Computed values

Formula	Symmetry	System	Theory	Result
Si2CGe	Pmn21	-	GGA-PBEsol	lattice constant a 3.378 Å; lattice constant b 7.176 Å; lattice constant c 4.876 Å; density 3.956 g/cm³; mean distance to the nearest neighbour 2.020 Å; shortest distance between two atoms 1.912 Å
ZnMg2O3	Pmmm, no. 47	neutral Mg-on-Zn antisite defect, 48-atom supercell	GGA-PBEsol	mean outward shift of the defect site's first shell of neighbours -0.025 Å; largest shift of a host atom 0.027 Å